According to DFT (r2SCAN), Sr6Pd5 (Immm) has a reflectivity (450 nm) of 47 %, a reflectivity (550 nm) of 56 %, a reflectivity (633 nm) of 58 % and a reflectivity (650 nm) of 59 %.

According to DFT (r2SCAN), Ti₂AgZn₃ (P4/mmm) has a reflectivity (450 nm) of 48 %, a reflectivity (550 nm) of 51 %, a reflectivity (633 nm) of 58 % and a reflectivity (650 nm) of 59 %.

According to DFT (r2SCAN), ScCuP2 (P4/nmm) has a reflectivity (450 nm) of 47 %, a reflectivity (550 nm) of 45 %, a reflectivity (633 nm) of 52 % and a reflectivity (650 nm) of 53 %.

At the DFT (r2SCAN) level, LaCu₁₀Ag (Pmmm) shows a reflectivity (450 nm) of 53 %, a reflectivity (550 nm) of 59 %, a reflectivity (633 nm) of 65 % and a reflectivity (650 nm) of 66 %.

According to DFT (r2SCAN), WCr₄Ir (F4̄3m) has a reflectivity (450 nm) of 61 %, a reflectivity (550 nm) of 68 %, a reflectivity (633 nm) of 69 % and a reflectivity (650 nm) of 69 %.

At the DFT (r2SCAN) level, La₂Cu₃Au₂ (C2/m) shows a reflectivity (450 nm) of 45 %, a reflectivity (550 nm) of 54 %, a reflectivity (633 nm) of 63 % and a reflectivity (650 nm) of 64 %.

At the DFT (r2SCAN) level, CaCu2Ga2 (I4/mmm) shows a reflectivity (450 nm) of 57 %, a reflectivity (550 nm) of 67 %, a reflectivity (633 nm) of 66 % and a reflectivity (650 nm) of 66 %.

According to DFT (r2SCAN), SrPd₃Te (I4mm) has a reflectivity (450 nm) of 43 %, a reflectivity (550 nm) of 49 %, a reflectivity (633 nm) of 45 % and a reflectivity (650 nm) of 45 %.

At the DFT (r2SCAN) level, ZrMnGa2 (P4/mmm) shows a reflectivity (450 nm) of 48 %, a reflectivity (550 nm) of 52 %, a reflectivity (633 nm) of 51 % and a reflectivity (650 nm) of 51 %.

According to DFT (r2SCAN), Ca₂Pt₃GaAl₄ (P4̄m2) has a reflectivity (450 nm) of 64 %, a reflectivity (550 nm) of 70 %, a reflectivity (633 nm) of 69 % and a reflectivity (650 nm) of 69 %.

According to DFT (r2SCAN), YbAl₂Ge₂ (P3̄m1) has a reflectivity (450 nm) of 47 %, a reflectivity (550 nm) of 41 %, a reflectivity (633 nm) of 41 % and a reflectivity (650 nm) of 41 %.

At the DFT (r2SCAN) level, TiCuZn₂ (F4̄3m) shows a reflectivity (450 nm) of 37 %, a reflectivity (550 nm) of 43 %, a reflectivity (633 nm) of 44 % and a reflectivity (650 nm) of 45 %.

According to DFT (r2SCAN), BaIrGe₂ (Cmcm) has a reflectivity (450 nm) of 38 %, a reflectivity (550 nm) of 39 %, a reflectivity (633 nm) of 42 % and a reflectivity (650 nm) of 43 %.

According to DFT (r2SCAN), Zr₂CoPTe (P6₃/mmc) has a reflectivity (450 nm) of 51 %, a reflectivity (550 nm) of 45 %, a reflectivity (633 nm) of 43 % and a reflectivity (650 nm) of 44 %.

At the DFT (r2SCAN) level, LaPd₈ (I4/mmm) shows a reflectivity (450 nm) of 46 %, a reflectivity (550 nm) of 56 %, a reflectivity (633 nm) of 60 % and a reflectivity (650 nm) of 60 %.

At the DFT (r2SCAN) level, BaPd₆As₂ (P4/mmm) shows a reflectivity (450 nm) of 55 %, a reflectivity (550 nm) of 62 %, a reflectivity (633 nm) of 60 % and a reflectivity (650 nm) of 60 %.